PBEsol gives P1 Te2 Y3 (#164) a resistivity at 300 K of 34 μΩ cm.

PBEsol predicts that Al2 In2 N1 P3 (#38) (ε_biax = -4.5% in the (001) plane) has a volume of 19 Å³ per atom.

r²SCAN predicts that CoCu4In (F-43m) (remark: not the ground state; doubtful) has a shear modulus (Hill average) of 11.42 GPa, a Young's modulus (Hill average) of 33.30 GPa, an elastic constant C11 of 162.1 GPa, an elastic constant C12 of 117.0 GPa, an elastic constant C44 of 6.98 GPa and a Poisson's ratio (Hill average) of 0.458.

MACE-MPA-0 (machine-learned potential) predicts that Pb1 S1 Se2 Te1 Zn3 (#8) has a volume of 27 Å³ per atom.

r2SCAN+D3(BJ) predicts that S6 Sn1 Ta1 Zr1 (#156) (keeping the ZrTaSnSe6 lattice) has a density of states within about 0.2 eV of the Fermi level of 0.312 states/eV per atom.

r²SCAN predicts that Co1 Cu1 Ni1 (#99) has a volume of 11 Å³ per atom.

r²SCAN predicts that Au1 Rb3 S1 Se1 (#161) has a lowest optical phonon at the zone centre (negative if imaginary) of 45.70 cm⁻¹, a mean electronic relative permittivity of 3.356, a long-wavelength refractive index (mean over directions) of 1.832 and a birefringence (extraordinary less ordinary index) of 0.297.

r²SCAN predicts that Ca2 Ga1 In1 P2 (#99) (P = 3 GPa) (remark: without LO-TO splitting) has a top optical phonon of 383 cm⁻¹.

r²SCAN predicts that MgCdCu2 (Fm-3m) has a volume of 15 Å³ per atom.

PBEsol gives Ca1 Cu1 La1 Ni1 (#38) (remark: without LO-TO splitting) a top optical phonon of 185 cm⁻¹.

LDA predicts that lanthanum indate (#167) has an energy of formation of -2.8 eV per atom.

PBEsol predicts that Al1 Cu2 Ga1 S3 Se1 (#1) has a volume of 19 Å³ per atom.

PBEsol predicts that Ba2 Ir1 O6 Zn1 (#225) (ε_biax = +2% in the (001) plane, all other strains zero) (remark: not the ground state; without LO-TO splitting) has a top optical phonon of 697 cm⁻¹.

DD-RSH-CAM gives indium phosphide a calculated smallest direct gap of 1.191 eV. Experimentally, it has a band gap of 1.34 eV (zinc blende, 300 K).

GW (G0W0 from HSE06) predicts that scandium tantalate (#109) has a calculated band gap of 5.3 eV.

LDA gives Al2 B2 Ga1 P5 (#160) a hole mass (harmonic mean over directions) of 0.338 m_e.

HSE06 predicts that cupric oxide (#131) (ε_biax = +3% in the (100) plane) has a lowest optical phonon at the zone centre (negative if imaginary) of 162.4 cm⁻¹.

rVV10 gives Bi1 In3 Se6 (#6) (keeping the BiSb3Se6 lattice) (remark: without LO-TO splitting) a top optical phonon of 186 cm⁻¹.

r2SCAN+D3(BJ) gives F1 H2 Rb1 Sr1 (#123) a mean electron mass of 0.49 electron masses.

AM05 gives Bi2 Na1 O6 Ta1 (#146) an energy of formation of -2.0 eV per atom.

HLE17 gives C5 Si4 Ti1 (#82) a mean electron mass of 1.83 electron masses.

r2SCAN+rVV10 gives spinel nickel germanate (P = 12 GPa) a largest spin moment on one atom of 1.664 μB. Experimentally, Ni2GeO4 (spinel, Fd-3m) at ambient pressure has an ordered moment of 2.2 μB (for Ni, neutron diffraction).

TASK gives LiIBr2 (P63/mmc) (+1% uniaxial strain along [1-100]) a calculated smallest direct gap of 1.481 eV.

r²SCAN gives Cd4 Se5 Zn1 (#119) (remark: without LO-TO splitting) a top optical phonon of 211 cm⁻¹.

r²SCAN predicts that B2 Ga3 P3 Sb2 (#160) has a volume of 20 Å³ per atom.

PBEsol predicts that WRh6Sn (P4/mmm) has a density of states within about 0.2 eV of the Fermi level of 0.605 states/eV per atom, a shear modulus (Hill average) of 139.7 GPa, a Young's modulus (Hill average) of 356.3 GPa, an elastic constant C11 of 422.7 GPa, an elastic constant C12 of 193.1 GPa and an elastic constant C13 of 189.7 GPa.

WC gives Ca2 Mg1 Pt2 (#71) a density of states within about 0.2 eV of the Fermi level of 0.409 states/eV per atom.

OFR2 predicts that Ag4 Sb1 Sn1 (#123) (ε_biax = +0.5% in the (110) plane) has a density of states within about 0.2 eV of the Fermi level of 0.337 states/eV per atom, an energy relative to the unstrained cell of 0.277 meV/atom and a mean in-plane stress, positive in tension of 0.482 GPa.

PET-OMAD-S (machine-learned potential) gives Ba3 O9 Sn1 Ti2 (#164) a volume of 13 Å³ per atom.

r2SCAN+D3(BJ) predicts that TaWS3Te (P3m1) has a density of states within about 0.2 eV of the Fermi level of 0.426 states/eV per atom.

HSE06 predicts that Cd2 Mg1 Se4 Zn1 (#111) has a mean electron mass of 0.14 electron masses.

PET-OMat-S (machine-learned potential) predicts that PdAl4Si (P4/mmm) has a bulk modulus of 91 GPa.